Computed values

m-HfO2(001) between two TaN(001) contacts, Hf atom (bonded to 6 O at 2.01 to 2.30 Å; 3.1 Å into the monoclinic HfO2(001) from the electrode's outer plane) in a stack; LAK ΔSCF on r²SCAN geometries (remark: atoms' shifts narrowly missed their lab check; one small model of the interface; the stack has a lower, rebuilt form; a final state screened by an electron from the metal, up to 1 eV under the poorly screened one; the oxide's binding energies are probably too high); difference of the Hf 4f binding energy from that of gaseous HfF4 (the solid's counted from the Fermi level, and the gas's from the vacuum level): -8.23 eV
bilayer of a-HfO2 on top of a-InGaZnO4, mean line of the regular Hf atoms inside the amorphous HfO2 in a stack; PBEsol ΔSCF on HSE06 geometries (remark: one small model of the interface); difference of the Hf 4f binding energy from that of gaseous HfF4 (the solid's counted from the valence band maximum of amorphous InGaZnO4, and the gas's from the vacuum level): -10.65 eV
Ru(0001)/a-HfO2/Ru(0001), Hf atom (bonded to 5 O at 2.09 to 2.15 Å and 2 Ru at 2.86 to 3.27 Å; 2.0 Å from the defect's centre; 2.6 Å into the amorphous HfO2 from the electrode's outer plane) at an O vacancy (2.2 Å into the amorphous HfO2 from the electrode's outer plane) in a stack; PBEsol ΔSCF on r²SCAN geometries (remark: atoms' shifts narrowly missed their lab check; one small model of the interface; the stack has a lower, rebuilt form; includes a wider rearrangement of the stack; a final state screened by an electron from the metal, up to 1 eV under the poorly screened one; the oxide's binding energies are probably too high); difference of the Hf 4f binding energy from that of gaseous HfF4 (the solid's counted from the Fermi level, and the gas's from the vacuum level): -9.13 eV
bilayer of a-HfO2 on top of a-In2O3, mean line of the regular Hf atoms inside the amorphous HfO2 in a stack; PBEsol ΔSCF on HSE06 geometries (remark: one small model of the interface); difference of the Hf 4f binding energy from that of gaseous HfF4 (the solid's counted from the valence band maximum of amorphous In2O3, and the gas's from the vacuum level): -10.35 eV